DFT results

At the rev-vdW-DF2 level, an ordered monolayer of the thiol C10H5F17S (R-SH → RS* + H*, R = 1H,1H,2H,2H-perfluorodecyl, H* on a surface anion) on bare m-HfO2(-111) surface (remark: this kind of calculation missed its lab check; at one density or more, protons moved, so the layer isn't quite the equation's product) shows a coverage Γ with the lowest energy per adsorbed molecule (2.29 or 3.44) of 2.29 molecules/nm². According to optB88-vdW on rev-vdW-DF2 geometries, an ordered monolayer of the silanetriol C11H26O4Si (O-H* + R-Si(OH)3 → O-Si(OH)2R* + H2O, R = 11-hydroxyundecyl) on α-Al2O3(0001) hydroxylated to 15.3 bridge-bonded OH per nm² (remark: this kind of calculation missed its lab check; the silanes aren't cross-linked) has a coverage Γ with the lowest energy per adsorbed molecule (3.41 or 5.11) of 3.41 molecules/nm².